First-principles data

compound, space group, theory, remark, formation energy per atom [eV atom⁻¹]
monoclinic LaHf2Zn3In6, #12, PET-MAD-S 1.6 (machine-learned potential), -, -0.28
triclinic H2InCl5, #1, DFT (LDA), doubtful: it includes the strain energy of another functional's geometry, -0.91